Computed values

* hafnium vanadium boride HfVB4 in P6/mmm, No. 191, isolated Sn impurity: DFT-PBEsol Hf-site substitutional solution enthalpy of Sn 3.74 eV, Hf-site substitutional solution enthalpy of Sn at solute saturation 3.74 eV, volume change per Sn atom substituting for Hf 2.8 Å^3
* Sr5Si2P in I4/mcm: r2SCAN+rVV10 (remark: the magnetic order is undecided) net magnetization 0.1 μB per atom